Crystal & Symmetry & System & Theory & Remark & Result \\
\hline
SiCl$_4$* dissociation to SiCl$_3$* + Cl* over Si-precovered, Si-terminated Mo$_3$Si(110) (8.9 adatoms/nm²) & - & A = 1.35 nm² & harmonic transition-state theory on r2SCAN+rVV10//rev-vdW-DF2 & the same calculation in rev-vdW-DF2 missed its lab check on clean surfaces' barriers; may be too fast, as any rise to the separated fragments isn't counted & log10 of the forward rate constant in s⁻¹ (200 °C) -0.6; log10 of the forward rate constant in s⁻¹ (300 °C) 1.7; log10 of the forward rate constant in s⁻¹ (400 °C) 3.2; log10 of the reaction probability per collision from the gas (300 °C) -10.1 \\
*Mo(NH$_3$)(PF$_3$)$_4$ → *Mo(NH$_3$)(PF$_3$)$_3$ + *PF$_3$ on β-Mo$_2$N(001) (Mo/N-terminated) & - & - & optB88-vdW//rev-vdW-DF2 & the same calculation in rev-vdW-DF2 missed its lab check; only an estimate, as no saddle converged & activation barrier from the adsorbed reactant 0.28 eV \\
oxygen interstitial defect in amorphous In-Ga-Zn oxide of metal composition In:Ga:Zn = 1:2:1 & - & site hosting a peroxo group at defect charge 0, one O neighboring Zn at 2.03 Å and In at 2.17 Å, its partner three In at 2.18, 2.25 and 2.52 Å, Fermi level at the bottom of the conduction band, with respect to 1/2 O$_2$ & HSE06 (relaxed in HSE06) & a learned potential made the glass; not checked against measurements, and a related check on crystals missed; one site in one model; a lower form exists & formation energy (charge -2) -2.23 eV \\
amorphous Ga-Zn oxide (Ga:Zn = 5:1) & - & Ga atom (bonded to 4 O and 1 H; to 4 O without the defect; 1.82 Å from the defect) at an O vacancy holding two H (charge 0; as two H on metals; the missing O was bonded to 3 Ga; nearest metals Ga at 1.7 Å, Ga at 1.9 Å, Ga at 2.1 Å, Zn at 2.9 Å and Ga at 3.0 Å) & LAK on r2SCAN geometries & such values missed their lab check; a learned potential made the glass & quadrupole coupling C_Q of ⁷¹Ga 15.0 MHz \\
the reaction SiHBr2* → SiHBr* + Br* on Si-terminated HfSi(210) (axes b < c < a) & - & - & RPBE//rev-vdW-DF2 & not checked against measurements & reaction energy (each species adsorbed separately) -0.29 eV \\
polar orthorhombic (Pca21) ZrO2 with Y on 6.25% of the cation sites and Mo on 3.12% of the cation sites & - & stress-free, one quasi-random Zr29Y2MoO64 cell, uniform polarization reversal with the polar and spacer layers swapping roles & DFT (PBEsol) & the same calculation in r2SCAN+rVV10 missed its lab check; real films switch at far lower fields & intrinsic coercive field from the path's steepest slope (forward) 7.8 MV/cm; intrinsic coercive field from the path's steepest slope (backward) 8.0 MV/cm \\
single platinum adatom at an A-type step, with its square microfacet, on Ir(111) & - & - & transition-state theory on RPBE with r2SCAN+rVV10's prefactor & the same calculation in r2SCAN+rVV10 missed its lab check on barriers; the prefactor is assumed, and may be tenfold off & rate per path of descending the step by exchange (25 °C) 0.081 s⁻¹; rate per path of descending the step by exchange (100 °C) 38 s⁻¹; rate per path of descending the step by exchange (250 °C) 43000 s⁻¹; rate per path of descending the step by exchange (400 °C) 2.1e+06 s⁻¹ \\
bare Rh(111) & - & ordered monolayer of the phosphonic acid C12H27O3P (R-PO(OH)2 → RPO3H* + ½ H2, R = dodecyl) & rev-vdW-DF2 & not checked against measurements; a small difference, which magnifies errors & reaction energy per added molecule (on going from 4.02 to 4.60 per nm², negative if favourable) -2.5 eV \\
hydroxylated monoclinic ZrO$_2$($\bar{1}$11) at a bridging-OH density of 4.5 nm⁻² & - & ordered monolayer of the silanetriol C6H8O3Si (O-H* + R-Si(OH)3 → O-Si(OH)2R* + H2O, R = phenyl), 4.51 × 10¹⁴ molecules/cm², 2 per cell & rev-vdW-DF2 & the silanes aren't cross-linked; includes a rearrangement of the surface & mean number of bonds to the surface 2 per molecule; mean bond length from the molecule's Si to the surface's O 1.64 Å; mean bond length from the molecule's O to the surface's Zr 2.47 Å \\
HfZrO$_4$ & Pc & substitutional silver impurity at the hafnium site, net spin moment: 0 μB for charge -1, 1 μB for charge -2 & DD-r2SCAN & the host also self-traps holes; such barriers missed their lab check, and real ones can be far lower & classical capture barrier from the configuration-coordinate curves (hole capture at charge -2) 0.33 eV; Marcus capture barrier (hole capture at charge -2) 0.20 eV \\
the reaction MoI4* + SiI3* → MoI3* + SiI4* on Si-terminated Mo5Si3(110) & - & - & optB88-vdW//rev-vdW-DF2 & this method puts whole depositions too far uphill & reaction energy (each species adsorbed separately) -1.68 eV \\
single F-for-O substitution in an amorphous oxide with cation composition In:Ga:Zn = 5:1:6 & - & averaged over sites & HISS & a learned potential made the glass; not checked against measurements; some of the neutral vacancies are shallow in r2SCAN, and may ionise in a larger cell & Fermi level, counted upwards from the conduction band minimum, at which the ion takes two electrons and parts into a neutral O vacancy and a distant ion (charge +1) 0.30 eV \\
H diffusion along the coincidence interface of Mo(001) with TiN(001) & - & commensurate 8:9 interface supercell, rotated 45°, TiN strained -0.7%/-0.7% & DFT (PBEsol) & the same calculation in r2SCAN missed its lab check; an idealized interface & energy of the substitutional H above the most stable state of H there 0.44 eV; energy of the interstitial H above the most stable state of H there 0.00 eV \\
monoclinic HfO$_2$(001) sandwiched between Ti$_3$AlC(001) electrodes & - & Mg on Hf's site (2.9 Å into the monoclinic HfO2(001) from the electrode's outer plane; nearest its centre are Mg at 0.0 Å, O at 1.9 Å and O at 2.0 Å) in a stack & PBEsol on r2SCAN geometries & atoms' shifts narrowly missed their lab check; one small model of the interface; the stack's own moments are left out & initial-state Ti 2p binding-energy shift caused by the defect (one atom 3.6 Å from the defect's centre) 0.05 eV; initial-state Hf 4f binding-energy shift caused by the defect (one atom 3.7 Å from the defect's centre) -0.22 eV; initial-state O 1s binding-energy shift caused by the defect (one atom 3.8 Å from the defect's centre) -0.17 eV \\
non-crystalline SrTiO$_3$ & - & reaction Sr-O + NH3 → Sr-NH2 + H-O of one molecule with one Sr-O bond, at one 2.5 Å bond picked as typical, with the attacked Sr bonded to 8 O, and the leaving O to 1 Ti and 4 Sr at angles of 87°, 95°, 104° and 105° to the bond & transition-state theory on r2SCAN+rVV10 & not checked against measurements; a learned potential made the glass; other bonds change too; the search is unsure in glasses with a metal; the attacked bond doesn't fully break; no tunnelling or back reaction & log10 of the rate per bond in s⁻¹ (in equilibrium with the gas at 1 bar, 400 °C) -8.0; log10 of the rate per bond in s⁻¹ (in equilibrium with the gas at 1 bar, 900 °C) -2.4 \\
intermediate species in the vapor-phase ligand exchange of WH(O)Cl$_3$ with BH$_3$ producing WH$_2$(O)Cl$_2$ and BH$_2$Cl & - & S = 0, new bonds formed and old bonds not yet broken & ωB97X-D3(BJ) & - & entropy at 298 K and 1 bar relative to the separated reactants -151.6 J/(mol K); W-B distance (additional bond between the two reactants) 2.68 Å; W-B Mayer bond order (additional bond between the two reactants) 0.23; total Hirshfeld charge on the first reactant's atoms 0.14 e \\
reaction AlH3(N(CH3)3)* → AlH3* + N(CH3)3* on Al-terminated Al3Ti(110) precovered with 17.1 Al per nm² & - & A = 1.4 nm² & rev-vdW-DF2 & this method missed its lab check on clean surfaces' barriers & activation barrier from the adsorbed reactant 0.79 eV; energy of the transition state relative to the gas-phase reactant -0.12 eV; energy of the transition state less that on the clean surface, both relative to the gas 0.77 eV \\
initially bare rutile GeO2(110), after adsorbing 5.6 HCl per nm² & - & 1.07 nm² cell & r2SCAN+rVV10 & sensitive to the slab's thickness & mean Bader charge (added Cl bonded to 1 Ge) -0.57 e; mean Cl-Ge bond length (added Cl bonded to 1 Ge) 2.253 Å \\
a parallel bilayer of H-WTe2 on GaS sliding from AbbA BcB to AbbA CaC stacking & - & sites lettered from the bottom, anions in capitals, strained to a common lattice & r2SCAN+rVV10 & not checked against measurements; the shear stress is rough & peak interlayer shear stress (out of AbbA CaC stacking) 399 MPa \\
amorphous InGaZnO_x (In/Ga/Zn molar ratio 10/1/1) & - & O atom (of a hydroxyl; neighbours Zn at 2.00 Å (which has 5 O), In at 2.24 Å (6 O), In at 2.32 Å (6 O); H at 0.990 Å; 0.99 Å from the defect) at interstitial H (charge +1; as a hydroxyl; nearest metals Zn at 2.5 Å, In at 2.8 Å, In at 2.9 Å, In at 3.0 Å and In at 3.0 Å) & r2SCAN meta-GGA & such values missed their lab check; a learned potential made the glass; the structure isn't a minimum in HSE06; includes a lasting rearrangement of the glass & quadrupole coupling C_Q of ¹⁷O -5.86 MHz; field-gradient asymmetry η 0.07 \\
clean wurtzite ZnO(10$\bar{1}$0) surface & - & recoil ejection of Zn from the surface, single trajectory, 10.81 eV given to the Zn 0.34 Å lower than the top atom of the slab (3 Zn-O bonds to the surface), directed 50° off the outward normal along a random unobstructed azimuth, 1.34 nm² lateral cell, 0 K & r2SCAN molecular dynamics & may be off, as the trajectory didn't conserve energy well & force pulling the Zn back (at 14.52 fs) 0.54 eV/Å; force pulling the Zn back (at 29.77 fs) 2.84 eV/Å; force pulling the Zn back (at 45.56 fs) 1.66 eV/Å; force pulling the Zn back (at 65.9 fs) 1.61 eV/Å; force pulling the Zn back (at 94.42 fs) 0.97 eV/Å; force pulling the Zn back (at 127.39 fs) 0.49 eV/Å \\
reaction Cu(dmap)2* → Cu(CH3N(CH3)CH2CH(CH2)O)(dmap)* + H* on Al-terminated θ-CuAl2(001) precovered with 1.6 dmap per nm² & - & 1.83 nm² cell, dmap: 1-dimethylamino-2-propoxide & RPBE//rev-vdW-DF2 & the layer rearranges into a higher form than its reference, and a lower one may exist; the surface itself rearranges & activation barrier from the adsorbed reactant 2.18 eV \\
non-crystalline GaF$_3$ & - & ligand transfer F* + Hacac → acac* + HF, which hands acac to a top Ga atom (originally bonded to 5 F), cell area 1.39 nm² & ωB97M-V//r2SCAN+rVV10 & r2SCAN+rVV10 missed its lab check on barriers; a lower path may exist; one site of one small amorphous model; other bonds change too; the product has a lower form & overall barrier (largest rise from any state to a later one, desorption included) 1.56 eV \\
amorphous InGaZnO_x (In/Ga/Zn molar ratio 1/3/6) & - & O atom (of those within 4 Å) whose 1s level changes most at an O vacancy (charge 0) & HSE06 on r2SCAN geometries & such values missed their lab check; a learned potential made the glass; some sites may ionize in a larger cell; some sites include a lasting rearrangement of the glass & size of the quadrupole coupling C_Q of ¹⁷O (mean over the 9 sites where it's bonded to 1 Ga and 3 Zn) 3.11 MHz; size of the quadrupole coupling C_Q of ¹⁷O (mean over the 5 sites where it's bonded to 1 In, 1 Ga and 2 Zn) 2.68 MHz; size of the quadrupole coupling C_Q of ¹⁷O (mean over the 3 sites where it's bonded to 1 In and 3 Zn) 3.48 MHz \\